Simulation summary

crystal & space group & system & method & remark & formation energy [eV] \\
\hline
Hg2STe & P-4m2 & neutral Hg vacancy, under -0.5% of biaxial strain in the (001) plane, 32-atom cell, from the pure elements & SevenNet-0 (machine-learned potential) & - & 0.60 \\
Al$_{10}$MoNb & R$\bar{3}$ & neutral point defect Al$_\text{Mo}$, 48-atom host supercell, chemical potentials taken from the elemental phases & DFT (r2SCAN) & - & 2.49 \\
MgY & P$\bar{6}$m2 & neutral point defect Mg$_\text{Y}$ (next to 12 Y), Mg-rich environment, 24 atoms per supercell & PET-OMat-S (machine-learned potential) & - & 0.05 \\
CdO$_6$Sn$_5$ & Pmm2 & neutral point defect Va$_\text{O}$ (site 4 of 4), 24-atom host supercell, chemical potentials taken from the elemental phases & DFT (LDA) & doubtful: this method may have relaxed the cell to another structure than the given one & 2.97 \\
Cl$_4$K$_2$Pd & P4/mmm & neutral point defect Va$_\text{Pd}$, biaxially strained by +0.75% in the (001) plane, supercell of 28 atoms, pure-element chemical potentials & DFT (LDA) & doubtful: it includes the strain energy of another functional's geometry & 3.71 \\
L12 Pd$_3$Pt & Pm$\bar{3}$m & neutral point defect Pd$_\text{Pt}$, Pd-rich environment, 32 atoms per supercell & PET-OMat-S (machine-learned potential) & - & -0.01 \\
Pb$_5$S$_4$Se & C2/m & neutral point defect Cu$_\text{i}$, 30-atom host supercell, chemical potentials taken from the elemental phases & WC & doubtful: it includes the strain energy of another functional's geometry & 1.66 \\
Cs3TeF & Pm-3m & neutral Te vacancy, 35-atom cell, from the pure elements & DFT (r2SCAN) & - & 4.50 \\